First-principles data

K2PdTe2 in Immm
functional: PET-OMat-S (machine-learned potential)
compression modulus: 23 GPa

AlCo₃Hf₂ in #194
functional: DFT-PBEsol
compression modulus: 187 GPa

Sr2Zn2InGa5 in C2
functional: DFT-PBEsol
compression modulus: 55 GPa

Sn₃ZnAu₃ in #148
functional: DFT-PBEsol
compression modulus: 62 GPa

Ni₂WTiHf₂Si₆ in #8
functional: PET-OMat-S (machine-learned potential)
compression modulus: 142 GPa

ordered Ta₀.₅Nb₀.₅Co in #11
functional: MACE-MPA-0 (machine-learned potential)
compression modulus: 214 GPa

Cs2PtF4BrCl in I4mm
functional: PET-MAD-S 1.6+D3(BJ) (machine-learned potential)
compression modulus: 20 GPa

VMo4 in R-3m
functional: DFT-PBEsol
compression modulus: 266 GPa

SrPo in #225
functional: rev-vdW-DF2
compression modulus: 31 GPa

CuCs₂As in #63
functional: PET-MAD-S 1.6 (machine-learned potential)
compression modulus: 17 GPa

Sn₄PtIrCaSr in #38
functional: SevenNet-l3i5 (machine-learned potential)
compression modulus: 59 GPa

AlNb₄GeC₂ in #187
functional: DFT-HSE06
compression modulus: 201 GPa